Simulation summary

With DFT (r2SCAN), we obtain for a Σ25 (430)/[001] symmetric tilt boundary in fcc gold (remark: not checked against measurements) a bulk W$_{sep}$ on the GB planes of 2.23 J m⁻².
With DFT (r2SCAN), we obtain for the β-Sn STGB with boundary plane (701) and tilt axis [010] (remark: not checked against measurements) a bulk W$_{sep}$ on the GB planes of 0.93 J m⁻².
With DFT (r2SCAN), we obtain for a (012) twinning interface in monoclinic ZrO$_{2}$ (remark: not checked against measurements) a bulk W$_{sep}$ on the GB planes of 3.40 J m⁻².
Calculations on the ($\bar{3}$12) TB in β-Ga$_{2}$O$_{3}$ with DFT (r2SCAN) (remark: not checked against measurements) yield a bulk W$_{sep}$ on the GB planes of 3.25 J m⁻².